- wurtzite aluminum nitride (No. 186), Zn in an interstitial position (Zn(i)), optimal growth conditions for doping, Zn at 0 eV on a chemical-potential scale where the pure element is 0: r2SCAN with HSE06 band edges (remark: a lower state may be missing; not checked against measurements) midgap formation energy 6.19 eV
- Mg2BaLi2Si2 (No. 166): DFT-r2SCAN unit-cell parameter a referred to hexagonal axes 4.568 angstrom, c (hexagonal axes) 26.180 angstrom